{"compound": "Hf3Mo2Zn", "space_group": "Cmmm", "method": "r²SCAN", "colour CIELAB (L*)": 74, "colour CIELAB (a*)": 6, "colour CIELAB (b*)": 0.00, "colour CIELAB (C*)": 6}